Simulation summary

With r2SCAN meta-GGA, we obtain for rhombohedral YbNaRb2F6 (R-3) an Yb-site μ_spin magnitude (incl. SOC) of 0.89 μB.